First-principles data

[r2SCAN meta-GGA] Ba₄Nb₂WO₁₂ in R3m, #160: bulk modulus = 118 GPa
[r²SCAN+U] NiOsF₆ in R3̄, #148: volume = 12.3 Å³ per atom